Crystal & Space group & Case & Method & Electron affinity [eV] & experiment \\
\hline
Y2ScInN4 & C2/m & (010) surface, 8.4 Å film & r²SCAN+D3(BJ)-ATM & 2.9 & - \\
Ge₅SSeTe₃ (010) surface & Cm & film thickness 6.2 Å & PBE0@PBE & 3.8 & - \\
CuInTe₂ (110) surface & I4̄2d & film thickness 8.7 Å & DFT (LDA) & 4.1 & - \\
Ge₂IBr₃ & - & 2D slab & DFT-PBE & 4.0 & - \\
zincblende GaN (110) surface & F4̄3m & film thickness 6.4 Å & DFT (LDA) & 4.5 & GaN (P63mc): electron affinity = 4.1 eV (n-type) \\
geikielite (MgTiO₃) & - & (0001) surface, film thickness 13.9 Å & DFT-r2SCAN & 2.0 & - \\
SiO2 & I-4 & (110) surface, 6.3 Å film & PBE0@PBE & 3.9 & SiO2 (amorphous): electron affinity = 0.9 eV (300 K, approximate) \\
4H-ZnSe (101̄0) surface & - & film thickness 10.3 Å & DFT (LDA) & 4.5 & ZnSe (F-43m): electron affinity = 4.09 eV (300 K) \\